r2SCAN run on monoclinic BaBiO3 (C2/m) finished: bulk elastic modulus = 119 GPa [experiment: bulk modulus 157 GPa (high-pressure X-ray diffraction)]
r2SCAN+U run on Ni4CoO8 (R-3m, rhombohedral) finished: bulk elastic modulus = 127 GPa
r2SCAN run on YW2Si2C (P4/mmm) finished: bulk elastic modulus = 199 GPa
r2SCAN run on SrNi9 (P-1, triclinic) finished: bulk elastic modulus = 80 GPa
r2SCAN run on BaB6O10 (P21) finished: bulk elastic modulus = 173 GPa
PBEsol run on BaPd3Ge2 (P6/mmm, hexagonal) finished: bulk elastic modulus = 104 GPa
r2SCAN+U run on Mg2W3O8 (P6_3mc, hexagonal) finished: bulk elastic modulus = 185 GPa
r2SCAN+rVV10 run on Be5Te4S (Cc, monoclinic) finished: bulk elastic modulus = 66 GPa